Calculated properties

Crystal & Symmetry & System & Theory & Remark & Result & experiment \\
\hline
the gas-phase dissociation SiCl2(NH2)⁻ → SiCl2 + NH2⁻ & - & - & ωB97M-V//ωB97X-D3(BJ) & not checked against measurements & energy of dissociation at 0 K 4.29 eV & - \\
amorphous InGaZnO4 (cooled at 270 K/ps) & - & O atom (bonded to 2 In and 2 Ga; 3.36 Å from the defect) at interstitial H (charge +1; as a hydroxyl; nearest metals Ga at 2.4 Å, In at 2.6 Å, In at 2.8 Å, Zn at 2.9 Å and Ga at 3.1 Å) & HSE06 on r2SCAN geometries & such values missed their lab check; a learned potential made the glass & ¹⁷O QCC (C_Q) -2.95 MHz & - \\
ZnO & P63mc & Na on Zn's site at the I2 stacking fault on (0001), charge -1 & r2SCAN & - & sodium Bader net charge at the nearest site to the fault plane 0.85 e; nearest-neighbour distance of Na at the site closest to the fault plane 2.181 Å; sodium Bader net charge away from the fault (bulk-like site) 0.86 e; distance between Na and its closest neighboring atom, far from the fault 2.178 Å & - \\
bare Si(100) p(2×2) surface with tilted dimers & - & S atom (in SH; bonded to H, and to Si of the surface) of reacted H2S (split into SH (on Si) and H (on Si)), coverage 0.85 per nm² & HSE06 ΔSCF on r2SCAN+rVV10 geometries & not checked against measurements; other products may be lower & S 2p3/2 CLS relative to S coordinated to 2 H in an isolated H2S molecule -3.08 eV & - \\
gas-phase ion-pair formation e⁻ + Pd(allyl)H → Pd(allyl)⁺ + H⁻ + e⁻ & - & - & PBE0-D3(BJ)//ωB97X-D3(BJ) & not checked against measurements & 0 K thermochemical limit for the reaction 8.43 eV & - \\
layered hexagonal (held flat) Al0.83Sc0.17N with compensating vacancies on 4.17% of the cation sites and compensating vacancies on 4.17% of the N sites & - & stress-free, one quasi-random Al38Sc8N46 cell & r2SCAN+rVV10 & - & Bader charge of Al (average) 2.51 e; Bader charge of Sc (average) 1.87 e; Bader charge of N (average) -2.40 e & - \\
elementary step CH3C(CH3)OH* + * → CH3C(CH2)OH* + H* on Ru(0001) & - & - & harmonic transition-state theory on rev-vdW-DF2 & this method missed its lab check on barriers & decadic logarithm of the forward rate coefficient in s⁻¹ at 200 °C 9.2; decadic logarithm of the forward rate coefficient in s⁻¹ at 300 °C 9.9; decadic logarithm of the forward rate coefficient in s⁻¹ at 400 °C 10.4; base-10 logarithm of the per-site reverse rate constant in s⁻¹ at 300 °C and unit coverages 4.3 & - \\
surface reaction Al(CH3CH(CH2)CH3)(ads) + H(ads) → Al(ads) + CH3CH(CH3)CH3(ads) on NiAl(110) with Al/Ni termination & - & - & harmonic transition-state theory on r2SCAN+rVV10//rev-vdW-DF2 & the same calculation in rev-vdW-DF2 missed its lab check on barriers & log10 k_fwd (s⁻¹ per site, unit coverages) at 200 °C -7.0; log10 k_fwd (s⁻¹ per site, unit coverages) at 300 °C -3.5; log10 k_fwd (s⁻¹ per site, unit coverages) at 400 °C -1.0; base-10 logarithm of the per-site reverse rate constant in s⁻¹ at 300 °C and unit coverages 3.7 & - \\
amorphous In-Ga oxide (In:Ga = 1:1) & - & O atom (bonded to 1 In and 2 Ga at 1.82 to 2.16 Å), defect-free, quenched sample 3 & HSE06 on r2SCAN geometries & such values missed their lab check; a learned potential made the glass & ¹⁷O QCC (C_Q) 5.40 MHz & - \\
gas-phase reaction Lu(OiPr)3 → Lu(OiPr)2 + OiPr & - & - & PBE0-D3(BJ) & not checked against measurements & bond dissociation enthalpy, ΔH_298 426.7 kJ/mol; entropy change of the reaction at 298 K and 1 bar 159 J/(mol K) & - \\
gaseous TeF5 & - & name: tellurium pentafluoride & binary-encounter-Bethe (BEB) theory on Hartree-Fock orbitals with an ωB97M-V threshold & not checked against measurements & Maxwell-averaged electron ionisation rate coefficient ⟨σv⟩ at Te = 2 eV 1.4e-17 m³/s; Maxwell-averaged electron ionisation rate coefficient ⟨σv⟩ at Te = 3 eV 2.1e-16 m³/s; Maxwell-averaged electron ionisation rate coefficient ⟨σv⟩ at Te = 5 eV 2.7e-15 m³/s; Maxwell-averaged electron ionisation rate coefficient ⟨σv⟩ at Te = 10 eV 2.5e-14 m³/s & - \\
TiH(NH2)F adsorbed on the N/Ti-terminated TiN(100) surface & - & - & r2SCAN+rVV10//rev-vdW-DF2 & the same calculation in rev-vdW-DF2 missed its lab check & formation energy referenced to solid Ti and gas-phase HF, NH3 and H2 -3.78 eV & - \\
CoO & R3m & - & RPBE//rev-vdW-DF2 & not checked against measurements; has imaginary modes; open d shells are described poorly without a U & formation enthalpy -0.62 eV/atom & CoO (cubic, Fm-3m): formation enthalpy -239.3 kJ/mol (298 K) \\
Gd-doped tetragonal (P42/nmc) ZrO2 with Gd on 6.25% of cation sites and compensating vacancies on 1.56% of O sites & - & clamped to the polar phase's (001) plane at +2% biaxial strain, in its own lowest orientation, one quasi-random Zr30Gd2O63 cell & r2SCAN+rVV10 & the tetragonal cell is distorted, and is tetragonal only on average & ρ 5.925 g/cm³; effective polar vibrational mode frequency 231 1/cm & - \\
Mo(110) with a terrace Cl density of 3.6 per nm² & - & etch step *MoO2 + *Cl → MoO2Cl(g) (the Mo is an adatom, and takes Cl from the terrace), 1.12 nm² cell & r2SCAN+rVV10 & not checked against measurements; the open-shell product is less sure & energy of reaction with the products at infinite separation 6.22 eV; reaction energy of the product desorption step 5.79 eV; ΔE_des of the volatile product from its most stable adsorbed configuration located 6.06 eV & - \\
gas-phase DEA reaction NbFCl + e⁻ → NbCl⁻ + F & - & - & CCSD(T)//ωB97X-D3(BJ) & not checked against measurements; a ground state's spin is unsure & 0 K thermochemical limit for the reaction 5.50 eV & - \\